Simulation summary

Q: What does DFT-r2SCAN give for CaLa₃Ir₂ (space group Ibam)?
A: The elastic constant C11 is 109 GPa, the elastic constant C12 is 34.8 GPa, the elastic constant C13 is 38.7 GPa, the elastic constant C22 is 115 GPa, the elastic constant C23 is 40.0 GPa and the elastic constant C33 is 105 GPa.

Q: What does DFT-r2SCAN give for Ba₂AuSn₂ (space group C2/m)?
A: The theoretical Eg is 0.00 eV.

Task: estimate the DFT-r2SCAN result for ScTa2Co9 (space group R-3m).
Answer: mean Bader effective charge QB of Sc 1.61 e, mean Bader effective charge QB of Ta 0.96 e and mean Bader effective charge QB of Co -0.39 e

Task: estimate the DFT-r2SCAN result for Pd₈Ga₂Te (space group Immm).
Answer: heat of formation -0.41 eV/atom

Q: What does DFT-r2SCAN give for Cs5InPb8 (space group R-3m)?
A: The 6s-projected electron count per Pb site in the occupied bands is 1.7, the normalized first moment of the occupied Pb 6s projected density of states about the VBM is -7.92 eV, the 6p-projected electron count per Pb site in the occupied bands is 2.6 and the normalized first moment of the occupied Pb 6p projected density of states about the VBM is -1.54 eV.

Task: estimate the DFT-r2SCAN result for Sr₄RhAu (space group P4/mmm).
Answer: worst-axis resistivity scaling figure of merit ρ0 × λ 84.3 ×10⁻¹⁶ Ω m²

Task: estimate the DFT-r2SCAN result for CaMg₂In (space group Pmmn).
Answer: heat of formation -0.28 eV/atom

Task: estimate the DFT-r2SCAN result for Ba₂CaCrO₆ (space group Fm3̄m).
Answer: B0 125 GPa

Task: estimate the DFT-r2SCAN result for La3PdAg (space group P-1).
Answer: B0 42 GPa

Task: estimate the DFT-r2SCAN result for Ca2Ag4Ga3Sn (space group P-4m2).
Answer: 4d-projected electron count per Ag site in the occupied bands 9.7, occupied Ag 4d band center relative to the Fermi level -5.39 eV, 4s-projected electron count per Ga site in the occupied bands 1.5, occupied Ga 4s band center relative to the Fermi level -6.34 eV, 4p-projected electron count per Ga site in the occupied bands 2.7 and occupied Ga 4p band center relative to the Fermi level -2.53 eV

Q: What does DFT-r2SCAN give for Cr₄Mn (space group I4/m)?
A: The volume is 13.4 Å³/atom.

Q: What does r²SCAN+rVV10 give for Na₂YCl₅ (space group Cmcm)?
A: The conduction-band effective mass along a is 0.89 m_e and the effective electron mass in the b direction is 5.3 m_e.

Q: What does r²SCAN+rVV10 shifted to the HSE06 gap give for P2S3 (space group P21/c)?
A: The energy at which direct absorption first reaches 1 per micrometre is 3.23 eV, the theoretical optical absorption onset relative to Eg is 0.09 eV, the energy at which direct absorption first reaches 10 per micrometre is 3.43 eV, the linear absorption coefficient (direct transitions, 589 nm) is 0.00 per μm and the photovoltaic efficiency limit of a 0.5 μm film from direct optical transitions is 2.6 %.

Q: What does DFT-r2SCAN give for V₃W₂Cr (space group Cmmm)?
A: The largest sphere-integrated spin magnetisation is 1.80 Bohr magnetons.

Q: What does DFT-HSE06 give for ordered In₀.₅Al₀.₅F₃ (space group R3̄)?
A: The theoretical min. direct gap is 7.79 eV and the theoretical electronic band gap Eg with SOC included is 7.74 eV.

Q: What does r²SCAN+rVV10 give for C₅H₅Cl₂Ru (space group C2/c)?
A: The average QTAIM atomic volume of Ru is 14.6 Å³, the average QTAIM atomic volume of C is 10.2 Å³, the average QTAIM atomic volume of H is 5.8 Å³ and the average QTAIM atomic volume of Cl is 29.7 Å³.

Task: estimate the DFT-r2SCAN result for K2MgHgF6 (space group Fm-3m).
Answer: heat of formation -2.85 eV/atom

Task: estimate the DFT-r2SCAN result for Pd₈InAl₂ (space group C2/m).
Answer: worst-axis resistivity scaling figure of merit ρ0 × λ 15.1 ×10⁻¹⁶ Ω m²

Task: estimate the DFT-r2SCAN result for ScWB₂ (space group P2/c).
Answer: average QTAIM atomic volume of Sc 9.1 Å³, average QTAIM atomic volume of W 15.8 Å³ and average QTAIM atomic volume of B 9.9 Å³

Task: estimate the r²SCAN+rVV10 result for Cs₂SCl₆ (space group Fm3̄m).
Answer: ΔE(VB1–VB2) 0.32 eV

Q: What does DFT-r2SCAN give for SrCaNi4Sn2 (space group P-6m2)?
A: The volume-normalised absorption cross-section of a small spherical particle in water over 400–700 nm is 29 μm²/μm³ and the volume-normalised absorption cross-section of a small spherical particle in water over 700–1350 nm is 8.1 μm²/μm³.

Q: What does DFT-r2SCAN give for Ca₃Au₈Sb₃ (space group C2/m)?
A: The theoretical Eg is 0.00 eV.

Q: What does DFT-r2SCAN give for BaEuAu₂ (space group Pmn2₁)?
A: The 5p-projected electron count per Ba site in the occupied bands is 6.0, the occupied Ba 5p band center relative to the Fermi level is -14.21 eV, the 5d-projected electron count per Eu site in the occupied bands is 1.7, the occupied Eu 5d band center relative to the Fermi level is -2.70 eV, the 4f-projected electron count per Eu site in the occupied bands is 6.9 and the occupied Eu 4f band center relative to the Fermi level is -0.41 eV.

Task: estimate the r²SCAN+rVV10 result for CsLiCdBr₄ (space group P2₁/m).
Answer: hole effective mass along the b axis 0.54 m_e and effective hole mass parallel to a 3.0 m_e